DFT results

r2SCAN run on O3 Ti1 V1(11-20) slab (R-3) finished: non-dissociative N2 adsorption energy with the r2SCAN functional = -0.74 eV
the study of doping limits (r2SCAN, against HSE06's band edges) run on tetraboron carbide (Cm) finished: n-type dopability limit below the conduction-band minimum (CBM) = 2.33 eV, p-type Fermi-level pinning energy above the valence-band maximum = -0.58 eV
r2SCAN run on Ga2 Ho1 Ni1(010) slab (Cmcm), non-spin-polarized finished: E_surf = 1.34 J/m²
r2SCAN+rVV10 run on In6 La1 Pt4 (I-42m) finished: E_form = -0.73 eV per atom